bare W(110), MoO2Cl2 adsorbed on a full inhibitor layer of aniline (bound by aniline → C6H6N* + ½ H2; 2.7 per nm²), less one molecule per cell,, 1.48 nm² cell, gas at 10 Pa by transition-state theory on optB88-vdW//r2SCAN+rVV10 (remark: not checked against measurements; with estimated vibrations) => log10 of the equilibrium fractional coverage by the intact molecule at 400 °C, ignoring reactions 0.0
hydroxylated monoclinic HfO2(-111), with 2.3 terminal OH and 2.3 bridging OH per nm², MoO2Cl2 adsorbed on a full inhibitor layer of butanethiol (bound by BuSH + OH* → C4H9S* + H2O; 3.8 per nm²), less one molecule per cell,, 1.31 nm² cell, gas at 10 Pa by transition-state theory on rev-vdW-DF2//r2SCAN+rVV10 (remark: not checked against measurements; with estimated vibrations) => log10 of the equilibrium fractional coverage by the intact molecule at 400 °C, ignoring reactions -1.7
bare Ru(0001) slab, dimethylbis(methylcyclopentadienyl)hafnium adsorbed on a full inhibitor layer of (dimethylamino)trimethylsilane (bound by SiMe3(NMe2) → SiC5H14N* + ½ H2; 1.9 per nm²), 1.57 nm² cell, gas at 10 Pa by transition-state theory on rev-vdW-DF2//r2SCAN+rVV10 (remark: not checked against measurements; with estimated vibrations) => log10 of the equilibrium fractional coverage by the intact molecule at 250 °C, ignoring reactions -9.1
bare TiN(100), Mo(CO)6 adsorbed, 1.16 nm² cell, gas at 10 Pa by transition-state theory on optB88-vdW//r2SCAN+rVV10 (remark: not checked against measurements) => log10 of the equilibrium fractional coverage by the intact molecule at 250 °C, ignoring reactions -3.0